Calculated properties

compound  space group  theory  result
A15 V3Ge  -  DFT (r2SCAN)  DOS within ~0.2 eV of E_F 1.307 states/eV per atom
LuGa2AlS6  R3  optB88-vdW  formation energy -1.2 eV/atom
Zr2NSe  R-3m  SevenNet-0 (machine-learned potential)  VRH shear modulus G 61.92 GPa; VRH Young's modulus 163.9 GPa; C11 223.4 GPa; C12 87.43 GPa; C13 126.7 GPa; C33 301.7 GPa
VSn4S9Se  P3m1  PBE+D3(BJ)  unit cell dimension a 3.609 angstrom; lattice parameter c 28.83 angstrom; theoretical density 4.562 g/cm3; mean NN distance 2.545 angstrom; shortest V–neighbor distance in the first coordination shell 2.402 angstrom; longest V–X distance (X = first-shell neighbor) 2.577 angstrom